Crystal; Theory; d(Ge–F) of the new bond in the first product [angstrom]; Mayer bond order of the new Ge-F bond in the first product; q_Ge (Hirshfeld, product 1) [e]; d(H–Cl) of the new bond in the second product [angstrom]; H–Cl Mayer bond order in the second product (new bond)
gas-phase conversion of GeCl2F2 to GeClF3 via protonolysis by HF with release of HCl; ωB97X-D3(BJ); 1.70; 1.05; 0.67; 1.28; 0.99